DFT results

AgNiF3 (Cmcm)
functional: DFT-r2SCAN
average volume per atom: 12.0 A^3/atom